DFT results

With r²SCAN, we obtain for the (0 1 0) facet of orthorhombic CaGdSc4O8 (calcium gadolinium scandium oxide) (space group Pmn21) a specific surface energy of 1.1 J m⁻².

With r²SCAN, we obtain for the (0001) surface of Nb2W5C4O2N2 (space group P63/mmc) a specific surface energy of 2.1 J m⁻².

Calculations on the (1 1 0) facet of orthorhombic Mg3WN4 (magnesium tungsten nitride) (space group Pmc21) with r2SCAN+rVV10 yield an ionisation potential from a semi-local functional of 4.81 eV and a semilocal EA of 1.03 eV.

With r²SCAN, we obtain for the (1 1 3) facet of tetragonal TiZnGa2 intermetallic (space group P4/mmm) a vacuum work function of 4.3 eV.

With r²SCAN, we obtain for pyrope (Al2Mg3Si3O12) (gap: HSE06, wavelength: 589, thickness: 500) a calculated Kane energy at the minimum direct band gap of 0.00 eV.

Calculations on tetragonal Be4Si3C5 (space group I-4m2) with HSE06 with spin-orbit coupling yield a ΔEg (smallest vertical gap minus band gap, HSE06 with SOC) of 0.30 eV and an Eg(HSE06) − Eg(HSE06+SOC) of 0.00 eV.

With r²SCAN, we obtain for monoclinic Ag3NaGe2O6 (space group C2/m) a modulus of elasticity in shear of 48 GPa and a Young's modulus E of 130 GPa.

Calculations on rhombohedral Bi3Se4 (bismuth selenide) (space group R-3m) with r2SCAN+rVV10 yield a surface energy γ of the lowest-energy face in its most stable termination of 0.15 J m⁻² and an electron work function for the energetically most favorable surface orientation and termination of 4.69 eV.